## monoclinic HfO2 (P21/c), W on Hf's site next to interstitial O, charge +1, spin 1/2, about C1 symmetry, nucleus: O with 3 Hf at 2.03 to 2.17 Å, 2.58 Å from the atom with the most spin
r2SCAN on HSE06 geometries results
remark: this charge is never the stable one
spin density integrated over the atom's Voronoi cell: 0.031 electrons